amorphous SiO2 with 4.1 OH per nm², C atom (in C4H12NSi; bonded to 3 H and C; one of 3 alike) of the adsorbed product of the step O-H* + SiH2(NHtBu)2 → O-SiH2(NHtBu)* + tBuNH2, coverage 0.69 per nm²
functional: HSE06 ΔSCF on r2SCAN+rVV10 geometries
remark: its lab check passed, but had no case like this; one small patch, and a learned potential made the glass; the surface is metastable, as it has a lower form; the product may have lower forms
core-level C 1s binding energy (from the vacuum level of the adsorbate-free surface, calibrated to one measured line): 290.02 eV